Computed values

We ran r2SCAN on PBEsol geometries on random vacancies on the Sc sublattice of Al2Sc intermetallic (Fd-3m, cubic) (defect-to-lattice-site ratio 5.9:100, corresponding to 18% of the scandium positions) and found that its DOS at EF is 0.52 states/(eV atom). We ran r2SCAN+rVV10 on the band of the C-H stretch of CH bonded to two C and Ru (5 modes per cell) at the reacting site after the step O-H* + RuCp2 → O-Ru(C5H5)* + CpH on low-cristobalite SiO2(101) (single-silanol coverage: 4.9 nm⁻²) (1.6 nm² per periodic cell) (remark: the product may have lower forms) and found that its ⟨d⟩ of the stretching bonds is 1.081 Å and its bond-parallel Cartesian force constant k∥ between the two bonded atoms is 33.7 eV/Å². When the surface reaction Al(Me-amd)I2(ads) → Al(Me-amd)I(ads) + I(ads) on NiAl(110) with Al/Ni termination (Me-amd: N,N'-dimethylacetamidinate) is calculated with harmonic transition-state theory on RPBE//rev-vdW-DF2 (remark: an earlier saddle may be higher), the log10 of the reverse rate constant in s⁻¹ at 300 °C, per site at unit coverages is 6.7 and the log₁₀ of the surface reaction probability per collision from the gas phase at 300 °C is -10.2. When a free-standing (100) film of 6 cation layers cut from rock salt (Fm-3m) AlN (bare) is calculated with one-shot HSE06 on r2SCAN+rVV10 orbitals and geometries (remark: not checked against measurements), the surface formation energy (mean of both faces) is 1.49 J m⁻², the total energy minus that of bulk wurtzite (B4, P63mc) is 565.9 meV per cation and the energy of the crystal that it was cut from relative to the bulk wurtzite (P63mc) phase is 314.4 meV per cation. When wurtzite ZnO with La on 8.33% of the cation sites and compensating vacancies on 4.17% of the cation sites (stress-free, one quasi-random Zn42La4O48 cell) is calculated with r2SCAN+rVV10, the theoretical density is 5.844 g/cm^3, the effective polar optical phonon frequency in the plane normal to c is 298 cm-1 and the effective polar optical phonon frequency parallel to the c axis is 343 cm-1. We ran LAK ΔSCF on r2SCAN geometries on an O atom (neighbours Ga at 1.81 Å (which has 4 O), In at 2.04 Å (4 O), Zn at 2.40 Å (5 O); 3.43 Å from the defect) at an O vacancy (charge 0; the missing O was bonded to 1 In and 2 Zn; nearest metals In at 2.0 Å, Zn at 2.2 Å, Zn at 2.6 Å, Ga at 3.1 Å and Ga at 3.3 Å) in amorphous InGaZnO4 of low density (4.75 g/cm³) (remark: not checked against measurements; a learned potential made the glass; includes a lasting rearrangement of the glass) and found that its O 1s core-level binding energy shift relative to the O average in the defect-free film is -0.80 eV. When a freestanding 1.12 nm (111) film of ruthenium aluminide (Pm-3m, cubic) (13 atomic layers, Al-terminated on both sides, ordered H adlayer of 6.5 atoms/nm² on the top surface) is calculated with r²SCAN, the perpendicular offset Δz of H above the highest-lying atom of the film is 0.87 Å, the shortest H–Ru adsorbate–substrate distance is 1.68 Å and the shortest H–Al adsorbate–substrate distance is 2.01 Å. When polar o-HfO2 with 3.12% of the cations replaced by Ti (zero pressure, single Hf31TiO64 SQS realization, uniform (no nucleation or domain walls) switching via Pbcm with through-plane O displacement past the cations) is calculated with r2SCAN+rVV10, the mean anion–cation relative displacement is 0.688 Å and the effective charge per anion over the polarisation reversal path is -2.04 e.